DFT results

CoCl2(10-14) plus one CoCl2 unit, added Co atom (originally bonded to 4 Cl) carrying 2 HCOO (the surface has 2 Cl fewer), 1.49 nm² slab cell / r2SCAN+rVV10 / q_Bader(Co): 1.28 e / net Bader charge of all ligands: -1.37 e / outward displacement of the Co atom: 0.31 angstrom / bond length from the Co atom to its nearest bonded surface atom: 2.25 angstrom / number of bonds anchoring the cobalt atom to the surface that remain: 2